Computed values

| Compound | Symmetry | Functional | Effective mass of electrons [m0] |
|---|---|---|---|
| Cu2GaS4Y | I-4, #82 | GGA-PBEsol | 0.27 |